Computed values

Q: What does r²SCAN give for an O vacancy with added NH near the a-Al₂O₃/a-InGa₃Zn₂O₈ interface (0.3 Å into the a-InGa₃Zn₂O₈ from interface 1) (remark: one site in one model; includes a wider rearrangement of the stack; a lower structure may be missing; not checked against measurements)?
A: The passivation reaction energy, atom exchange with N₂ and H₂ molecules, negative for an exothermic reaction, with the Fermi level at mid-gap of amorphous InGa₃Zn₂O₈ is 0.67 eV and the ΔE_rxn for passivation from NH₃ releasing H₂ (exothermic negative), at mid-gap EF of amorphous InGa₃Zn₂O₈ is 1.66 eV.

Q: What does PBEsol on HSE06 geometries give for a N dopant on an O site next to a vacant In site in monoclinic indium gallium zinc oxide [P2/m, monoclinic] (Ga and Zn ordered in rows, charge 0, spin 1, on the In site with 6 O at a mean 2.19 Å and the O site with 1 Ga and 3 In at a mean 2.15 Å, about C1 symmetry, nucleus: O with 2 Ga at 1.87 to 2.19 Å and 2 Zn at 1.95 to 1.97 Å, 3.06 Å from the atom with the most spin) (remark: the sign means little, as η is near 1)?
A: The e²qQ/h for ¹⁷O is 2.50 MHz.